DFT results

With LDA, we obtain for K<sub>3</sub>BiNb<sub>2</sub>O<sub>9</sub> [P4mm] (remark: doubtful: it includes the strain energy of another functional's geometry) a ΔE<sub>f</sub> of -2.38 eV per atom.

Calculations on Sc<sub>8</sub>Zr<sub>3</sub>Fe<sub>4</sub> [Fm-3m] with PBE yield a ΔE<sub>f</sub> of -0.04 eV per atom.

Calculations on Sn<sub>3</sub>Sb [Pmmm] with r2SCAN yield a ΔE<sub>f</sub> of 0.10 eV per atom.

Calculations on L11 PtAg with PBEsol yield a ΔE<sub>f</sub> of -0.05 eV per atom.